Calculated properties

PBE0-D3(BJ)/SMD//B3LYP-D4 with no outer waters run on the aqueous equilibrium [Mo(OH)4(H2O)2] + C6H8O7 ⇌ [Mo(C6H6O7)(OH)2(H2O)] + 3 H2O, ligand, in any protonation state: citrate (remark: not checked against measurements, and ωB97M-V/SMD's mean absolute error on binding constants is 9.3 log units) finished: decimal logarithm of the equilibrium constant K at 25 °C = 13.3
r2SCAN-D4/SMD//B3LYP-D4 with 12 explicit outer waters run on reaction of [Ge(OH)6]²⁻ with C9H7NO in water to give [Ge(C9H6NO)(OH)5]²⁻ and H2O, ligand, in any protonation state: 8-hydroxyquinolinate (remark: not checked against measurements, and ωB97M-V/SMD's mean absolute error on binding constants is 2.5 log units) finished: decimal logarithm of the equilibrium constant K at 25 °C = 2.8
ωB97M-V/C-PCM//B3LYP-D4 with no outer waters run on reaction of [Zr(OH)4(H2O)2] with C4H7NO4 in water to give [Zr(C4H5NO4)(OH)2(H2O)2] and 2 H2O, ligand, in any protonation state: L-aspartate (remark: not checked against measurements, and ωB97M-V/SMD's mean absolute error on binding constants is 9.3 log units) finished: decimal logarithm of the equilibrium constant K at 25 °C = 9.2
ωB97M-V/SMD//B3LYP-D4 with 12 explicit outer waters run on complexation reaction [MoO(OH)3(H2O)] + C6H6O2 ⇌ [MoO(C6H4O2)(OH)(H2O)2] + H2O in aqueous medium, ligand, in any protonation state: catecholate (remark: not checked against measurements, and ωB97M-V/SMD's mean absolute error on binding constants is 2.5 log units) finished: decimal logarithm of the equilibrium constant K at 25 °C = 3.2, standard reaction Gibbs energy at 25 °C = -18.4 kJ/mol
PBE0-D3(BJ)/SMD//B3LYP-D4 with no outer waters run on reaction of [Hf(OH)2(H2O)6]²⁺ with C6H6O2 in water to give [Hf(C6H4O2)(H2O)6]²⁺ and 2 H2O, ligand, in any protonation state: catecholate (remark: not checked against measurements, and ωB97M-V/SMD's mean absolute error on binding constants is 9.3 log units) finished: decimal logarithm of the equilibrium constant K at 25 °C = 5.4
ωB97M-V/C-PCM//B3LYP-D4 with no outer waters run on formation of [Ge(C2H4O2)(OH)3]⁻ and 2 H2O from [Ge(OH)5]⁻ and C2H6O2 in water, ligand, in any protonation state: ethylene glycol (remark: not checked against measurements, and ωB97M-V/SMD's mean absolute error on binding constants is 9.3 log units) finished: decimal logarithm of the equilibrium constant K at 25 °C = 3.6
DLPNO-CCSD(T)/CBS//B3LYP-D4 plus ωB97M-V/SMD solvation with no outer waters run on complexation reaction [As(H2PO4)(OH)2] + H3PO4 ⇌ [As(H2PO4)2(OH)] + H2O in aqueous medium, ligand, in any protonation state: phosphate (remark: not checked against measurements, and ωB97M-V/SMD's mean absolute error on binding constants is 9.3 log units) finished: decimal logarithm of the equilibrium constant K at 25 °C = -0.1
ωB97M-V/SMD//B3LYP-D4 with no outer waters run on the aqueous equilibrium [WO3(OH)]⁻ + C2H6O2 ⇌ [WO2(C2H4O2)(OH)(H2O)]⁻, ligand, in any protonation state: ethylene glycol (remark: not checked against measurements, and ωB97M-V/SMD's mean absolute error on binding constants is 9.3 log units) finished: decimal logarithm of the equilibrium constant K at 25 °C = -0.9, standard reaction Gibbs energy at 25 °C = 5.3 kJ/mol
PBE0-D3(BJ)/SMD//B3LYP-D4 with no outer waters run on reaction of [TiO(H2O)5]²⁺ with C10H16N2O8 in water to give [Ti(C10H14N2O8)(H2O)2]²⁺ and 4 H2O, ligand, in any protonation state: ethylenediaminetetraacetate (remark: not checked against measurements, and ωB97M-V/SMD's mean absolute error on binding constants is 9.3 log units) finished: decimal logarithm of the equilibrium constant K at 25 °C = 9.7
PBE0-D3(BJ)/SMD//B3LYP-D4 with 12 explicit outer waters run on complexation reaction [CrO2(OH)2] + C2H4O2 ⇌ [CrO3(C2H4O2)] + H2O in aqueous medium, ligand, in any protonation state: acetate (remark: not checked against measurements, and ωB97M-V/SMD's mean absolute error on binding constants is 2.5 log units; a species often fell apart among outer waters; a species may have a lower form) finished: decimal logarithm of the equilibrium constant K at 25 °C = -9.5
PBE0-D3(BJ)/SMD//B3LYP-D4 with no outer waters run on formation of [TaO(C6H5O3)(OH)3]⁻ and 2 H2O from [TaO(OH)4(H2O)]⁻ and C6H6O3 in water, ligand, in any protonation state: maltolate (remark: not checked against measurements, and ωB97M-V/SMD's mean absolute error on binding constants is 9.3 log units) finished: decimal logarithm of the equilibrium constant K at 25 °C = 8.3
DLPNO-CCSD(T)/CBS//B3LYP-D4 plus ωB97M-V/SMD solvation with no outer waters run on complexation reaction [ReO3(OH)(H2O)] + C2H5NO2 ⇌ [ReO3(C2H4NO2)(H2O)] + H2O in aqueous medium, ligand, in any protonation state: glycinate (remark: not checked against measurements, and ωB97M-V/SMD's mean absolute error on binding constants is 9.3 log units) finished: decimal logarithm of the equilibrium constant K at 25 °C = 5.1
ωB97M-V/SMD//B3LYP-D4 with 12 explicit outer waters run on substitution equilibrium [Ge(C2O4)2(OH)2]²⁻ + C2H2O4 ⇄ [Ge(C2O4)3]²⁻ + 2 H2O in aqueous medium, ligand, in any protonation state: oxalate (remark: not checked against measurements, and ωB97M-V/SMD's mean absolute error on binding constants is 2.5 log units) finished: decimal logarithm of the equilibrium constant K at 25 °C = 1.8, standard reaction Gibbs energy at 25 °C = -10.3 kJ/mol
ωB97M-V/SMD//B3LYP-D4 with 12 explicit outer waters run on complexation reaction [As(C2H4NO2)(OH)2] + C2H5NO2 ⇌ [As(C2H4NO2)2(OH)] + H2O in aqueous medium, ligand, in any protonation state: glycinate (remark: not checked against measurements, and ωB97M-V/SMD's mean absolute error on binding constants is 2.5 log units; a species may have a lower form) finished: decimal logarithm of the equilibrium constant K at 25 °C = -6.7, standard reaction Gibbs energy at 25 °C = 38.1 kJ/mol
PBE0-D3(BJ)/SMD//B3LYP-D4 with 12 explicit outer waters run on Ge(OH)4 + C6H5NO2 = Ge(C6H4NO2)(OH)3(H2O) (aqueous), ligand, in any protonation state: picolinate (remark: not checked against measurements, and ωB97M-V/SMD's mean absolute error on binding constants is 2.5 log units) finished: decimal logarithm of the equilibrium constant K at 25 °C = 1.4
PBE0-D3(BJ)/SMD//B3LYP-D4 with 12 explicit outer waters run on the aqueous equilibrium [HfF3(OH)(H2O)2] + HF + H2O ⇌ [HfF4(H2O)4] (remark: not checked against measurements, and ωB97M-V/SMD's mean absolute error on binding constants is 2.5 log units) finished: decimal logarithm of the equilibrium constant K at 25 °C = 0.5
ωB97M-V/SMD//B3LYP-D4 with 12 explicit outer waters run on reaction [WO3(OH)]⁻(aq) + C6H6O3(aq) ⇌ [WO2(C6H5O3)(OH)2]⁻(aq), ligand, in any protonation state: maltolate (remark: not checked against measurements, and ωB97M-V/SMD's mean absolute error on binding constants is 2.5 log units) finished: decimal logarithm of the equilibrium constant K at 25 °C = 7.0, standard reaction Gibbs energy at 25 °C = -40.1 kJ/mol
ωB97M-V/C-PCM//B3LYP-D4 with no outer waters run on reaction of [Ti(OH)4(H2O)2] with C6H15NO3 in water to give [Ti(C6H13NO3)(OH)2] and 4 H2O, ligand, in any protonation state: triethanolamine (remark: not checked against measurements, and ωB97M-V/SMD's mean absolute error on binding constants is 9.3 log units) finished: decimal logarithm of the equilibrium constant K at 25 °C = 13.5
ωB97M-V/SMD//B3LYP-D4 with no outer waters run on reaction of [Hf(OH)4(H2O)2] with C9H7NO in water to give [Hf(C9H6NO)(OH)3(H2O)] and 2 H2O, ligand, in any protonation state: 8-hydroxyquinolinate (remark: not checked against measurements, and ωB97M-V/SMD's mean absolute error on binding constants is 9.3 log units) finished: decimal logarithm of the equilibrium constant K at 25 °C = 7.3, standard reaction Gibbs energy at 25 °C = -41.5 kJ/mol
ωB97M-V/SMD//B3LYP-D4 with no outer waters run on aqueous equilibrium [Hf(OH)4(H2O)2] + C4H4O4 + H2O ⇌ [Hf(C4H2O4)(OH)2(H2O)5], ligand, in any protonation state: maleate (remark: not checked against measurements, and ωB97M-V/SMD's mean absolute error on binding constants is 9.3 log units) finished: decimal logarithm of the equilibrium constant K at 25 °C = 3.9, standard reaction Gibbs energy at 25 °C = -22.3 kJ/mol
ωB97M-V/SMD//B3LYP-D4 with 12 explicit outer waters run on reaction of [Ru(OH)4(H2O)2] with C5H8O2 in water to give [Ru(C5H7O2)(OH)3(H2O)] and 2 H2O, ligand, in any protonation state: acetylacetonate (remark: not checked against measurements, and ωB97M-V/SMD's mean absolute error on binding constants is 2.5 log units) finished: decimal logarithm of the equilibrium constant K at 25 °C = 6.3, standard reaction Gibbs energy at 25 °C = -35.7 kJ/mol
PBE0-D3(BJ)/SMD//B3LYP-D4 with no outer waters run on substitution equilibrium [Hf(C3H2O4)(OH)4]²⁻ + C3H4O4 ⇄ [Hf(C3H2O4)2(OH)2]²⁻ + 2 H2O in aqueous medium, ligand, in any protonation state: malonate (remark: not checked against measurements, and ωB97M-V/SMD's mean absolute error on binding constants is 9.3 log units) finished: decimal logarithm of the equilibrium constant K at 25 °C = 15.9
r2SCAN-D4/SMD//B3LYP-D4 with 12 explicit outer waters run on the aqueous equilibrium [MoO(OH)3(H2O)] + C2H5NO2 ⇌ [MoO(C2H4NO2)(OH)2(H2O)] + H2O, ligand, in any protonation state: glycinate (remark: not checked against measurements, and ωB97M-V/SMD's mean absolute error on binding constants is 2.5 log units) finished: decimal logarithm of the equilibrium constant K at 25 °C = -0.5
LC-ωPBE-D3(BJ)/SMD//B3LYP-D4 with no outer waters run on the aqueous equilibrium [TaO(OH)3(H2O)2] + C6H9NO6 ⇌ [Ta(C6H6NO6)(OH)2(H2O)] + 3 H2O, ligand, in any protonation state: nitrilotriacetate (remark: not checked against measurements, and ωB97M-V/SMD's mean absolute error on binding constants is 9.3 log units) finished: decimal logarithm of the equilibrium constant K at 25 °C = 18.4
PBE0-D3(BJ)/SMD//B3LYP-D4 with 12 explicit outer waters run on aqueous equilibrium [MoO3(HPO4)]²⁻ + H3PO4 + H2O ⇌ [MoO2(HPO4)(H2PO4)(OH)(H2O)]²⁻, ligand, in any protonation state: phosphate (remark: not checked against measurements, and ωB97M-V/SMD's mean absolute error on binding constants is 2.5 log units) finished: decimal logarithm of the equilibrium constant K at 25 °C = -3.2
PBE0-D3(BJ)/SMD//B3LYP-D4 with no outer waters run on reaction of [TaO(OH)3(H2O)2] with C6H15NO3 in water to give [Ta(C6H12NO3)(OH)2] and 4 H2O, ligand, in any protonation state: triethanolamine (remark: not checked against measurements, and ωB97M-V/SMD's mean absolute error on binding constants is 9.3 log units) finished: decimal logarithm of the equilibrium constant K at 25 °C = 15.7
PBE0-D3(BJ)/SMD//B3LYP-D4 with 12 explicit outer waters run on complexation reaction [NbO(C2H4NO2)(OH)2(H2O)] + C2H5NO2 ⇌ [NbO(C2H4NO2)(C2H5NO2)(OH)2] + H2O in aqueous medium, ligand, in any protonation state: glycinate (remark: not checked against measurements, and ωB97M-V/SMD's mean absolute error on binding constants is 2.5 log units) finished: decimal logarithm of the equilibrium constant K at 25 °C = 0.5
r2SCAN-D4/SMD//B3LYP-D4 with no outer waters run on reaction of [Hf(H3SiO4)(OH)5]²⁻ with H4SiO4 in water to give [Hf(H3SiO4)2(OH)4]²⁻ and H2O, ligand, in any protonation state: silicate (remark: not checked against measurements, and ωB97M-V/SMD's mean absolute error on binding constants is 9.3 log units) finished: decimal logarithm of the equilibrium constant K at 25 °C = 7.6
ωB97M-V/SMD//B3LYP-D4 with 12 explicit outer waters plus a DLPNO-CCSD(T) correction found without them run on the aqueous equilibrium [TaO(OH)4(H2O)]⁻ + C6H6O ⇌ [Ta(C6H5O)(OH)5]⁻ + H2O, ligand, in any protonation state: phenolate (remark: not checked against measurements, and ωB97M-V/SMD's mean absolute error on binding constants is 2.5 log units) finished: decimal logarithm of the equilibrium constant K at 25 °C = 0.3
r2SCAN-D4/SMD//B3LYP-D4 with 12 explicit outer waters run on complexation reaction [TeF2(OH)2(H2O)] + HF ⇌ [TeF3(OH)(H2O)] + H2O in aqueous medium (remark: not checked against measurements, and ωB97M-V/SMD's mean absolute error on binding constants is 2.5 log units) finished: decimal logarithm of the equilibrium constant K at 25 °C = -0.6
LC-ωPBE-D3(BJ)/SMD//B3LYP-D4 with no outer waters run on substitution equilibrium [Ge(C3H2O4)(OH)4]²⁻ + C3H4O4 ⇄ [Ge(C3H2O4)2(OH)2]²⁻ + 2 H2O in aqueous medium, ligand, in any protonation state: malonate (remark: not checked against measurements, and ωB97M-V/SMD's mean absolute error on binding constants is 9.3 log units) finished: decimal logarithm of the equilibrium constant K at 25 °C = 10.4
PBE0-D3(BJ)/SMD//B3LYP-D4 with no outer waters run on the aqueous equilibrium [NbO(OH)3(H2O)2] + C2H4O2 ⇌ [NbO(C2H3O2)(OH)2(H2O)2] + H2O, ligand, in any protonation state: acetate (remark: not checked against measurements, and ωB97M-V/SMD's mean absolute error on binding constants is 9.3 log units) finished: decimal logarithm of the equilibrium constant K at 25 °C = 2.8